[optB88-vdW] tetragonal BaO2 (I4/mmm), +1% uniaxial strain along [100]: mean electron mass = 0.57 m_e